Simulation summary

r²SCAN+D3(BJ) predicts that monoclinic ordered Ba1.5Ca0.5LaN2 (space group Pm) has a N(E) within ~0.4 eV of EF of 0.285 states/eV per atom and an E_mix (ref. Ca2LaN2 and Ba2LaN2, both R-3m) of 8.423 meV per atom.